DFT results

| crystal | symmetry | observed | functional | enthalpy of formation [eV per atom] |
|---|---|---|---|---|
| Ba2ThO4 | I4/mmm | - | HSE06 | -3.1 |
| SrGdVO4 | I4mm, No. 107 | - | r2SCAN | -3.2 |
| RbCuHf2Te5 | Cmcm, No. 63 | - | r2SCAN | -0.9 |
| CuZnO2 | P-4m2, No. 115 | - | r2SCAN | -1.1 |
| NaCuZnS2 | P2_1/m, No. 11 | - | HSEsol | -0.9 |
| Ba6AsN3 | P63/m | - | r2SCAN | -0.8 |
| VRh3Ge2 | Pmn2_1, No. 31 | - | r2SCAN | -0.5 |
| Cs5GdO4 | I-4, No. 82 | - | PBE | -1.6 |
| baddeleyite-type TiO2 | P21/c | TiO2 (rutile, P42/mnm): formation enthalpy = -945 kJ/mol (298 K) | LDA | -3.4 |
| Li4NiTeO6 | C2/m, No. 12 | - | r2SCAN | -1.8 |
| Sr3N2Te | P2_1/m, No. 11 | - | r2SCAN | -1.0 |
| Y2SiIBr | P3m1 | - | r2SCAN | -1.5 |
| Lu2UO6 | P4_2/mnm, No. 136 | - | PBE | -3.4 |
| K2Cu3CdSe4 | P42/mcm | - | r2SCAN | -0.7 |
| YTa2C3 | P-3m1, No. 164 | - | r2SCAN | -0.7 |
| BaMnO2 | C2/c, No. 15 | - | r²SCAN+U | -2.4 |